First-principles data

At the r²SCAN+rVV10 shifted to the HSE06 gap level, LuI3 [R-3] shows a photon energy at which the direct absorption coefficient reaches 1 μm⁻¹ of 4.21 eV, a computed excess of the optical onset over the energy gap of 0.32 eV, a photon energy at which the direct absorption coefficient reaches 10 μm⁻¹ of 4.39 eV, an α_direct at λ = 589 nm of 0.00 per μm and a maximum theoretical PV efficiency for a 0.5-micrometer-thick absorber (direct absorption only) of 0.0 %. According to r²SCAN+U shifted to the HSE06 gap, potassium manganese fluoride (K3MnF6) [P21/c] has a photon energy at which the direct absorption coefficient reaches 1 μm⁻¹ of 6.11 eV, a computed excess of the optical onset over the energy gap of 2.53 eV, a photon energy at which the direct absorption coefficient reaches 10 μm⁻¹ of 6.99 eV, an α_direct at λ = 589 nm of 0.00 per μm and a maximum theoretical PV efficiency for a 0.5-micrometer-thick absorber (direct absorption only) of 0.2 %. At the r²SCAN shifted to the HSE06 gap level, copper magnesium aluminum oxide (CuMg30AlO32) [P4/mmm] shows a photon energy at which the direct absorption coefficient reaches 1 μm⁻¹ of 5.88 eV, a computed excess of the optical onset over the energy gap of 2.45 eV, a photon energy at which the direct absorption coefficient reaches 10 μm⁻¹ of 7.40 eV, an α_direct at λ = 589 nm of 0.00 per μm and a maximum theoretical PV efficiency for a 0.5-micrometer-thick absorber (direct absorption only) of 0.0 %. At the r²SCAN+U shifted to the HSE06 gap level, Zn2MnAs2O8 [P-1] shows a photon energy at which the direct absorption coefficient reaches 1 μm⁻¹ of 4.54 eV, a computed excess of the optical onset over the energy gap of 1.47 eV, a photon energy at which the direct absorption coefficient reaches 10 μm⁻¹ of 5.38 eV, an α_direct at λ = 589 nm of 0.00 per μm and a maximum theoretical PV efficiency for a 0.5-micrometer-thick absorber (direct absorption only) of 0.5 %.